DFT results

Compound & Symmetry & Case & Method & Remark & Result \\
\hline
trigonal Mg2MnF6 & #162 & - & r2SCAN+U & - & formation energy per atom -3.53 eV atom⁻¹ \\
monoclinic Pb4Cu2Se5 & #12 & - & Meep, on r2SCAN with the gap of HSE06 & - & polarization extinction ratio (PER) of the wire grid at 365 nm 46.7 dB; optical transmission through the wire-grid polarizer (WGP) at 365 nm 60 % \\
cubic perovskite RbPaO3 & - & - & HSE06 hybrid DFT & - & calculated smallest direct gap 5.26 eV; theoretical density 7.27 g/cc; signed distance to the hull of all other phases (positive above) -154 meV atom⁻¹ \\
monoclinic Pd6Ag5Zn & #10 & - & r2SCAN meta-GGA & - & average volume per atom 15.7 A^3/atom \\
monoclinic cesium tungstate & #12 & - & DD-RSH-CAM with spin-orbit coupling & - & calculated electronic band gap 8.73 eV \\
Ga2AlP3 & P3m1 & - & G0W0 with the Wannier-Mott model (from r2SCAN) & with the binding by the Wannier-Mott model & lowest direct excitonic transition energy from G₀W₀ and the Bethe–Salpeter equation 2.99 eV \\
Hf3Be4C5 & R-3m & - & r2SCAN meta-GGA & - & plasma energy ħω_p (r2SCAN) 3.09 eV; r2SCAN resistivity of a square wire of width 8 nm at 300 K 60.3 micro-ohm cm; electrical resistivity due to phonon scattering at 77 K, calculated with Ziman's formula and the r2SCAN functional 7.21 micro-ohm cm; Drude momentum relaxation time at T = 300 K calculated with r²SCAN 9.2 fs; temperature coefficient of the phonon-limited resistivity at 300 K 0.410 % per K; ratio of the largest to the smallest principal resistivity calculated with r2SCAN 7.46 \\
monoclinic Cs2BaPbCl6 & #14 & - & r2SCAN+rVV10 & - & shear modulus G 6.2 GPa; E-modulus 16.8 GPa \\
BaSc2Te4 & Pnma & - & r2SCAN meta-GGA & - & net magnetic moment μ 0.00 Bohr magnetons per atom \\
trigonal K3Nb3O6(BO3)2 & #157 & - & r2SCAN meta-GGA & - & shear modulus G 49 GPa; E-modulus 130 GPa \\
orthorhombic copper gallium sulfide & #33 & bands: hse06, direction: fastest, kelvin: 300, field: 100, length: 50, alpha: 1.21 & ensemble Monte Carlo (on r2SCAN's valleys corrected by HSE06, with an input set by hand) & with an input chosen by hand & average electron velocity over the first 50 nm at 100 kV/cm 2.57 10⁷ cm/s; electron mobility parallel to the electric field (Monte Carlo) 1000 cm²/Vs \\
cubic SiC4 & #224 & temperature: 900, bands: hse06, carriers: holes, doping: 19 & AMSET without the carriers' screening of phonons (r2SCAN's bands fitted to HSE06's, with spin-orbit coupling) & - & AMSET-calculated hole mobility μ_h at 900 K 2 cm²/Vs; AMSET hole mobility along the second-best axis at 900 K 2 cm²/Vs; relative contribution of polar optical phonons to hole scattering in the pure crystal at 900 K 93 %; polar optical phonon scattering rate of holes in the pure crystal at 900 K 457.3 per ps; AMSET-calculated mobility at 900 K for a hole concentration of 10¹⁹ cm⁻³ 1 cm²/Vs; AMSET electrical conductivity at 900 K for a hole concentration of 10¹⁹ cm⁻³ 2 S/cm \\
rhombohedral ordered AgTa0.5Nb0.5O3 & #146 & (01-12) facet & r2SCAN meta-GGA & - & specific surface energy 0.98 J/m2 \\
tetragonal SrPb4Te5 & #139 & - & r2SCAN+rVV10 & - & theoretical density 7.41 g/cc; signed distance to the hull of all other phases (positive above) 7 meV atom⁻¹; atomisation energy per atom 3.48 eV atom⁻¹ \\
cubic Nd4SbTe3 & #221 & - & r2SCAN+rVV10 & - & theoretical density 7.03 g/cc; signed distance to the hull of all other phases (positive above) 3 meV atom⁻¹; total DOS at the Fermi energy 0.51 per eV per atom \\
cubic La3Cu3Bi2Sb2 & #199 & - & r2SCAN meta-GGA & - & shear modulus G 46 GPa; E-modulus 114 GPa \\